First-principles data

We ran PBE on AlNNb (space group P4/nmm) and found that its calculated electronic band gap is 0.00 eV. We ran GLLB-SC on BaO₆PbTi₂ (space group Fm-3m) and found that its calculated electronic band gap is 3.44 eV. When ScCuCdAl (space group F-43m) (on the lattice of ScAuCdAl) is calculated with PBEsol, the calculated electronic band gap is 0.00 eV. When NbRu (space group P-6m2) (same cell size and shape as MoRu) is calculated with PBE, the calculated electronic band gap is 0.00 eV.